Relaxed structures from a DFT study of a free-standing 0.58 nm diameter [2-1-10] nanowire of Ta2N (P-3m1); 6 atoms per repeat

They can include metastable forms, forms that only their symmetry keeps from distorting, and reference structures, such as a clean host or a free molecule. Many lattices were held, and may come from another functional.

A wire (2 N and 4 Ta atoms), relaxed in PBEsol:
6
Lattice="3.0754 0 0 0 16.1 0 0 -8.05 13.943" pbc="T F F"
Ta 0 5.937 5.766
Ta 1.538 3.664 5.869
N 0 2.481 6.815
N 1.538 5.57 7.128
Ta 0 4.385 8.075
Ta 1.538 2.113 8.177

A wire (2 N and 4 Ta atoms), relaxed in r2SCAN:
6
Lattice="3.0754 0 0 0 16.1 0 0 -8.05 13.943" pbc="T F F"
Ta 0 5.949 5.751
Ta 1.538 3.667 5.863
N 0 2.457 6.807
N 1.538 5.593 7.137
Ta 0 4.383 8.08
Ta 1.538 2.101 8.192

A wire (2 N and 4 Ta atoms, net moment 2.6 μB), relaxed in r2SCAN:
6
Lattice="3.0754 0 0 0 16.1 0 0 -8.05 13.943" pbc="T F F"
Ta 0 5.968 5.766
Ta 1.538 3.632 5.876
N 0 2.455 6.812
N 1.538 5.595 7.131
Ta 0 4.418 8.067
Ta 1.538 2.082 8.177
